We ran DFT (PBEsol) on the band of the antisymmetric deformation of GeH3 bonded to Ge (2 modes per cell) at the reacting site after the step GeH4(g) + Cl* → GeH3* + HCl(g) (at a surface Ge atom next to Si) on chlorine-covered 2×1 silicon (001) surface (2.4 nm² supercell) (remark: the product may have lower forms) and found that its harmonic freq. (intensity-weighted avg.) is 830 cm^-1.

When the band of the Si-O stretch of OH bonded to Si (mixed with the motion of the slab's own bonds; one mode per cell) at the reacting site before the step O-H* + SiMe3(NMe2) → O-SiMe3* + HNMe2 on dehydrated surface of amorphous SiO2 with strained, exposed silicon sites and free OH groups at 1.4 nm⁻² (1.5 nm² supercell) is calculated with rev-vdW-DF2 (remark: such values missed their lab check in r2SCAN+rVV10; one small patch, and a learned potential made the glass), the harmonic wavenumber is 926 cm^-1.